Calculated properties

Calculations on a surface Zr atom (bonded to 6 O, and to F of the adsorbate; 1.5 Å below the adsorbate-free surface's top heavy atom; one of 2 alike) beside reacted ClF3 (split into ClF (on O) and 2 × F (on Zr)) on hydroxylated monoclinic ZrO2(-111) surface (4.5 bridging OH/nm²) (adsorbed at a surface density of 0.75 × 10¹⁴ per cm²) with PBEsol ΔSCF on r2SCAN+rVV10 geometries (remark: its lab check passed, but had no case like this; its calibration, in a metal, may not carry over; other products may be lower; less sure for a transition metal in a compound) yield a Zr 3d5/2 core-level binding energy (CLBE, from the surface's pre-adsorption vacuum level, aligned to one measured peak) of 185.91 eV.